compound	symmetry	theory	result
Heusler AlTiCu2	-	DFT-PBEsol	phonon-limited (1/ρ)(dρ/dT) at T = 300 K 0.36 % per K
LiO2	I4/mmm	optB86b-vdW	net magnetization 0.0 Bohr magnetons per atom